- GeVCSn (P3m1): rev-vdW-DF2 DOS near EF (about ±0.2 eV) 0.576 states/eV per atom
- AsBiO₆Sr₂ (I4/m): PBE volume per atom 14.0 Å3/atom
- Ag₃CY (Pm3̄m), on the lattice of ScAg3C: LDA (remark: without LO-TO splitting) maximum zone-center phonon frequency (no LO-TO splitting) 505 1/cm
- GaHgInTe₄ (I4̄), +2.25% biaxial strain in the (001) plane: PBE lowest Γ-point phonon frequency excluding acoustic modes (imaginary reported as negative) 37.74 1/cm
- Th2Zn17-type Co₁₇Th₂: PBEsol unit-cell edge length a 8.243 Å, c 11.98 Å, volumetric mass density 10.36 g cm⁻³, average distance from each atom to its closest neighbor 2.412 Å
- AlInO₆Sc₂ (P6̄m2): TPSS (remark: doubtful: it includes the strain energy of another functional's geometry) formation energy from the elements -2.87 eV/atom
- Mg2ZnO3 (C2/m), -3% biaxial strain in the (001) plane: PBEsol calculated Eg (direct) 3.040 eV
- ordered Hf₀.₅Ti₀.₅Si₂ (Amm2): PBE (remark: doubtful: it includes the strain energy of another functional's geometry) formation energy from the elements -0.56 eV/atom
- CrCuHfSe₄ (P2/m), +2% uniaxial strain along [001]: SCAN volume per atom 20.7 Å3/atom
- romarchite (tin(II) oxide), +1.5% biaxial strain in the (001) plane: PBE+D3(BJ) strain energy per atom 3.594 meV atom⁻¹, average in-plane normal stress (+ tensile, − compressive) 2.345 GPa
- GaNaSeTe (P6₃mc), on the lattice of InGaSeTe: r2SCAN+D3(BJ) average distance from each atom to its closest neighbor 2.744 Å, average nearest-neighbor distance at the 4-coordinate Na site 2.973 Å
- ordered Mg₀.₇₅Zn₀.₂₅Se (P4̄3m), on the lattice of ZnCd3Se4: PBE harmonic mean of the directional hole effective masses 0.420 m0, Voigt–Reuss–Hill shear modulus 18.67 GPa, modulus of elasticity (Hill average) 47.36 GPa, elastic stiffness c11 50.38 GPa, elastic stiffness c12 26.00 GPa
- dhcp aluminium, at 3 GPa: optB88-vdW DOS near EF (about ±0.2 eV) 0.399 states/eV per atom, mean magnitude of the group velocity on the Fermi surface 13.11 10⁵ m/s
- CO₂Ti₂ (I4̄m2), +1% uniaxial strain along [100]: HSE06 calculated electronic band gap 1.85 eV
- CGeNa₄S₆ (Cm): PET-MAD-S 1.6 (machine-learned potential) volume per atom 22.9 Å3/atom
- Hf2TiNb3N6 (P3m1): AM05 (remark: doubtful: it includes the strain energy of another functional's geometry) formation energy from the elements -1.46 eV/atom
- PbSiSn₂ (P3m1): PBEsol formation energy from the elements 0.22 eV/atom
- Co₃Fe (P3̄m1): PBE formation energy from the elements 0.05 eV/atom
- Mn4N (Pm-3m): SevenNet-l3i5 (machine-learned potential) Voigt–Reuss–Hill shear modulus 87.64 GPa, modulus of elasticity (Hill average) 225.6 GPa, elastic stiffness c11 402.0 GPa, elastic stiffness c12 63.95 GPa, elastic stiffness c44 54.62 GPa, Poisson's ratio (Voigt–Reuss–Hill average) 0.287
- InPO4 (P3121), +4.5% shear strain between [1-100] and [11-20]: r2SCAN conduction-band effective mass 0.49 m0
- Co₃Cu₃Sn₂ (Amm2): PBEsol unit-cell edge length a 4.226 Å, unit cell dimension b 5.339 Å, c 9.153 Å, volumetric mass density 9.728 g cm⁻³, average distance from each atom to its closest neighbor 2.537 Å, shortest Sn–neighbor distance in the first coordination shell 2.618 Å
- Al₄CoCuNi₂ (Pmmm): PET-OMat-S (machine-learned potential) volume per atom 12.2 Å3/atom
- BiGeInSe₄, nanosheet: r2SCAN valence band maximum below the vacuum level 5.92 eV
- lanthanum scandium oxide (LaScO₃) (P3m1): rSCAN conduction-band effective mass 0.99 m0
- CCa₂LaP (P4mm), +1.5% biaxial strain in the (001) plane: r2SCAN volume per atom 25.9 Å3/atom
- Cu₂GaInSe₄ (I4̄), -1.5% biaxial strain in the (100) plane: CHGNet 0.3.0 (machine-learned potential) strain energy per atom 0.938 meV atom⁻¹, average in-plane normal stress (+ tensile, − compressive) -0.426 GPa
- AlCs₂CuI₆ (Fm3̄m): WC (remark: doubtful) DOS near EF (about ±0.2 eV) 0.122 states/eV per atom
- Ge11Si (P3m1): LDA formation energy from the elements 0.01 eV/atom
- O₆PbSrZr₂ (Pmm2): MACE-MPA-0+D3(BJ) (machine-learned potential) Voigt–Reuss–Hill shear modulus 56.30 GPa, modulus of elasticity (Hill average) 148.6 GPa, Poisson's ratio (Voigt–Reuss–Hill average) 0.320, polycrystalline longitudinal elastic wave velocity vl 5.746 km s⁻¹, transverse elastic wave velocity in the polycrystal 2.956 km s⁻¹, Debye temperature derived from elastic moduli 401.6 K
- HfSSe (C2/m), at 4.5 GPa: PET-MAD-S 1.6+D3(BJ) (machine-learned potential) volume per atom 21.5 Å3/atom
- C₂HfNZr₂ (P3m1): PBEsol (ρλ)_c 23.73 10⁻¹⁶ Ω m²
- MnFe2Ni (P4/mmm), +2% uniaxial strain along [001]: MEAM (force field) volume per atom 11.8 Å3/atom